Calculated properties

[r2SCAN] palladium bismuth arsenide (Pd7BiAs2) (space group #69): electronic density of states near the Fermi level (within about 0.4 eV) = 0.444 states/eV per atom
[HSE06] Y3PdCu2 (space group P4/mmm): electronic density of states near the Fermi level (within about 0.4 eV) = 0.583 states/eV per atom
[PBEsol] La3ZnO (space group Imma), neutral La vacancy (13-fold site), 30-atom cell (remark: doubtful: a label or description may not fit the structure that was computed): electronic density of states near the Fermi level (within about 0.4 eV) = 0.844 states/eV per atom
[PBEsol] yttrium manganese germanide (YMnGe) (space group #62): electronic density of states near the Fermi level (within about 0.4 eV) = 0.794 states/eV per atom, largest atomic spin magnetic moment = 3.076 Bohr magnetons
[r2SCAN] B20 AlPt, manganese on the platinum site, 6.25% Mn doping: electronic density of states near the Fermi level (within about 0.4 eV) = 0.164 states/eV per atom, spin polarization P close to the Fermi level = -31.73 %, M_tot per cell = 4.24 Bohr magnetons, largest atomic spin magnetic moment = 3.919 Bohr magnetons
[WC] Li-Tl compound Li5Tl2 (space group #166), silver on the thallium site, 1/8 substitution: electronic density of states near the Fermi level (within about 0.4 eV) = 0.349 states/eV per atom
[r2SCAN] hafnium aluminum nitride (Hf3AlN) (space group #63), cobalt on the aluminum site, 1/6 substitution: electronic density of states near the Fermi level (within about 0.4 eV) = 0.513 states/eV per atom
[PBEsol] ordered Sn0.1875Si0.3125Ge0.5 (space group #6), bismuth on the tin site (site 1 of 3), 1/6 substitution: electronic density of states near the Fermi level (within about 0.4 eV) = 0.175 states/eV per atom
[optB88-vdW] tungsten titanium molybdenum selenide (WTiMo2Se8) (space group #8), nitrogen on the selenium site (site 4 of 8), 1/16 substitution (remark: doubtful: the cells may differ in a second way, such as a distortion that only some of them made, so their differences needn't come from the stated change): electronic density of states near the Fermi level (within about 0.4 eV) = 0.297 states/eV per atom
[r2SCAN+SOC] Ti-Nb-Sn compound TiNb2Sn (space group #131), neutral titanium monovacancy, 32-atom supercell (remark: doubtful: the average over energy may be far from the value at the Fermi level itself, and can even change the other way): electronic density of states near the Fermi level (within about 0.4 eV) = 1.095 states/eV per atom
[mBEEF] Pt-Ni-Al compound Pt4Ni3Al2 (space group #12), palladium on the platinum site (next to 4 Al, 4 Ni and 4 Pt), 1/16 substitution: electronic density of states near the Fermi level (within about 0.4 eV) = 0.964 states/eV per atom
[LDA] La-Pd compound LaPd7 (space group #225), zirconium on the lanthanum site, 1/4 substitution: electronic density of states near the Fermi level (within about 0.4 eV) = 1.059 states/eV per atom